r2SCAN+rVV10 gives a C atom (in C9H21O3Ti; bonded to H, O and 2 C; one of 3 alike) of the adsorbed product of the step O-H* + Ti(OiPr)4 → O-Ti(OiPr)3* + iPrOH on hydroxylated (001) face of monoclinic-phase HfO2 bearing 7.6 bridging OH groups per square nanometer (at a coverage of 0.95/nm²) (remark: the product may have lower forms) a bond length C-H of 1.10 Å, a bond length C-O of 1.41 Å, a bond length C-C of 1.52 Å and a height above the adsorbate-free surface's top heavy atom of 2.8 Å.
r2SCAN+rVV10 predicts that a C atom (in a molecule with no bond to the surface; bonded to 2 H, C and Si) of intact adsorbed Si(nPr)(OMe)3 on (0001) face of beta-Si3N4 bearing 6.0 NH2 and 6.0 NH species per square nanometre (at a coverage of 0.67/nm²) has a bond length C-H of 1.10 Å, a bond length C-C of 1.53 Å, a bond length C-Si of 1.85 Å and a height above the adsorbate-free surface's top heavy atom of 2.9 Å.
r2SCAN+rVV10 predicts that a C atom (in C4H10AlO; bonded to 3 H and Al) of the adsorbed product of the step O-H* + AlMe2(OiPr) → O-AlMe(OiPr)* + CH4 on hydroxylated α-Al2O3(0001) surface with 15.3 bridging OH groups per nm² (at a coverage of 0.73/nm²) (remark: the product may have lower forms) has a bond length C-H of 1.10 Å.
r2SCAN+rVV10 predicts that a C atom (in C8H20N2Si; bonded to 3 H and C; one of 4 alike) of reacted SiH2(NEt2)2 (split into C8H20N2Si (on O and Ru) and 2 × H (on Ru)) on Ru(0001), with a quarter layer of O in hcp hollows (2×2) (coverage 0.57 per nm²) (remark: other products may be lower) has a bond length C-H of 1.09 Å, a bond length C-C of 1.52 Å and a height above the adsorbate-free surface's top heavy atom of 3.7 Å.